We ran PET-OMAD-S (machine-learned potential) on Zr4C2N (space group Cmmm, orthorhombic) and found that its energy of mixing from Zr4N3 and Zr4C3 in the Cmmm structure is 1.078 meV/atom.